Computed values

crystal; space group; system; method; remark; result
In8N7Sb; Cm, No. 8; -; r²SCAN; doubtful: the k-mesh, or the interpolation on it, may be too coarse; volume 17.4 Å³/atom
PbO (lead(II) oxide); -; nanosheet, +1% equibiaxial in-plane strain; AM05; -; lowest optical phonon at the zone centre (negative if imaginary) 77.25 cm⁻¹